Computed values

Calculations on a neutral In antisite on the Y site in trigonal Y3PdAuAgIn3 (No. 143) (supercell of 27 atoms) with GAM yield an electronic DOS in a window of about ±0.4 eV centered on the Fermi energy of 0.508 states/eV per atom.
With PBEsol, we obtain for an orthorhombic LaZn2In(001) slab (No. 51) (film 7.7 angstroms in thickness) (remark: doubtful) an electronic DOS in a window of about ±0.2 eV centered on the Fermi energy of 0.692 states/eV per atom.
Calculations on a tetragonal Hf4NbC5(100) slab (No. 87) (film 3.6 angstroms in thickness) with PBEsol yield a calculated electronic band gap of 0.00 eV.
With PBEsol, we obtain for a neutral In vacancy defect (site 4 of 5) in rhombohedral In5Ga2As2Sb5 (No. 160) (42-atom host supercell, chemical potentials taken from the elemental phases) (remark: doubtful: it relaxed to a cell whose proportions differ from the given one's by over 8%) a defect formation energy of 1.86 eV.
Calculations on SrCaAg (I4mm) with rMS-RPBEl yield an electronic DOS in a window of about ±0.4 eV centered on the Fermi energy of 0.849 states/eV per atom.
With HSEsol, we obtain for a neutral Ni vacancy (10-fold site) in Ni5GeAs (P4/mmm) (28-atom cell) an electronic DOS in a window of about ±0.4 eV centered on the Fermi energy of 0.373 states/eV per atom.
Calculations on rhombohedral Y6IrO12 (No. 148) with PBEsol yield a highest spin moment of any atom of 1.137 μB.
Calculations on a Si dopant on a Ge site in full-Heusler FeCo2Ge (1/8 substitution) with SevenNet-l3i5 (machine-learned potential) yield a substitution energy E_sub of -0.72 eV.
With DD-r2SCANH, we obtain for a P dopant on an O site in tetragonal molybdenum oxytetrachloride (No. 79) (1/4 substitution) (remark: doubtful: the cell's symmetry or starting geometry may have kept it from a lower structure) a calculated ε(lowest unoccupied) − ε(highest occupied) of 0.000 eV.
Calculations on tetragonal ZrFeNiSi2 (No. 119) with r2SCAN yield a C33 of 339.2 GPa, a C44 of 120.9 GPa, a Poisson's ratio from the Hill-averaged bulk and shear moduli of 0.249, a longitudinal acoustic velocity (polycrystalline average) of 7.342 km s⁻¹, a transverse sound velocity v_t of the polycrystalline aggregate of 4.246 km s⁻¹ and a Debye temperature from elastic constants of 589.6 K.
With LDA, we obtain for a trigonal KCrOsO6(11-20) slab (No. 149) (film 10.2 angstroms in thickness) (remark: not the ground state) an electronic DOS in a window of about ±0.2 eV centered on the Fermi energy of 0.397 states/eV per atom, a spin polarization P close to the Fermi level of 9.61 % and a highest spin moment of any atom of 1.798 μB.
With vdW-DF2, we obtain for the (010) surface of Ag2GeS2Te (Imm2) (17.8 Å film) a VBM depth below vacuum of 5.38 eV.
With LDA, we obtain for a neutral Ni antisite on the Zn site (site 1 of 5) in tetragonal Y2NiZn7 (No. 115) (supercell of 30 atoms) an electronic DOS in a window of about ±0.4 eV centered on the Fermi energy of 0.607 states/eV per atom.
With r2SCAN, we obtain for a hexagonal SrCu3Si2(10-10) slab (No. 194) (film 3.5 angstroms in thickness) a mean nearest-neighbour distance of 2.433 Å, a vertical distance between the film's topmost and bottommost nuclei of 2.491 Å and a shortest nearest-neighbor distance of 2.295 Å.
Calculations on a rhombohedral CaMgSc2Zn4(10-10) slab (No. 166) (film 6.8 angstroms in thickness) with HSE06 yield a work function Φ of 3.35 eV.
With SevenNet-l3i5 (machine-learned potential), we obtain for an orthorhombic BeCd4Te5(100) slab (No. 44) (film 8.9 angstroms in thickness) a surface energy per unit area of 0.16 J/m².
With HSE06+D3(BJ), we obtain for a sheet of monoclinic Sb2SSeI2 (No. 6) (2L) a calculated electronic band gap of 1.62 eV.
Calculations on Ta2Nb2Ru (I4/mmm) with r2SCAN+rVV10 yield an enthalpy of formation of -0.25 eV/atom.
Calculations on a N dopant on a S site (site 1 of 5) in monoclinic HgZn6S5Se2 (No. 8) (1/15 substitution) with HSE06 (remark: doubtful) yield a total magnetic moment per cell of 0.000 μB and a highest spin moment of any atom of 0.130 μB.
Calculations on P substituting for S (site 2 of 3) in Sr2Hf3S8 (C2/m) (1 in 16) with PBEsol yield a total magnetic moment per cell of 1 μB and a highest spin moment of any atom of 0.436 μB.
With PBEsol, we obtain for a neutral Sn vacancy defect in rhombohedral Pd12CuSn6 (No. 148) (38-atom host supercell, chemical potentials taken from the elemental phases) a defect formation energy of 2.80 eV.
With HSE06, we obtain for MgPd3P (P-1) an electronic DOS in a window of about ±0.4 eV centered on the Fermi energy of 0.309 states/eV per atom.
With optB86b-vdW, we obtain for monoclinic Sr4Mg4GaSiSn2 (No. 6) (remark: doubtful: it includes the strain energy of another functional's geometry) an enthalpy of formation of -0.50 eV/atom.
Calculations on the (110) surface of RuRh4Al5 (P4/mmm) (6.3 Å film) with HSE06 yield a calculated electronic band gap of 0.00 eV.